Simulation summary

Formula	Space group	Method	Result
CdHgZn6Se8	P3m1	AK13	electron effective mass 0.23 m_e
Hg₂CdZn₃Se₄Te₂	No. 8	DFT-PBEsol	calculated band gap 0.00 eV